[r²SCAN+rVV10 with HSE06 band edges] P63/mmc Pt2Si3(0001) on R-3m RbDyS2(0001) (remark: this method failed a lab check: a barrier's change between two metals on one substrate; 4f levels left out): Ec − EF at the interface = 2.86 eV, EF − Ev at the interface = 0.28 eV
[r²SCAN+rVV10 with HSE06 band edges] CaO₂H₂ (0001) (P3̄m1)/lanthanum vanadate (010) (P2₁/c) interface: valence band offset (CaO₂H₂ relative to LaVO₄) = 0.68 eV, conduction band offset (CaO₂H₂ relative to LaVO₄) = 1.70 eV